{"compound": "BN", "space_group": "F-43m", "system": "C on N's site next to Mg on B's site, charge +1, spin 1/2, about C1 symmetry, nucleus: B with 4 N at 1.53 to 1.56 Å, 1.53 Å from the atom with the most spin, mean of 2 alike", "method": "PBEsol on HSE06 geometries", "remark": "probably depends on the cell's size", "isotropic hyperfine parameter a for ¹¹B [MHz]": -7.30, "A_dip(¹¹B) (A∥ = A_iso + 2A_dip) [MHz]": 1.03, "boron-11 quadrupole coupling constant (QCC) [MHz]": -0.32, "atomic spin population (Voronoi partitioning) [electrons]": 0.002}